Simulation summary

[HSE06 on r²SCAN geometries] a-InGaZnO4, In atom (bonded to 5 O at 2.03 to 2.31 Å), defect-free, melt-quenched sample 2 (remark: such values missed their lab check, which had only other elements; a learned potential made the glass): ¹¹⁵In C_Q = -326 MHz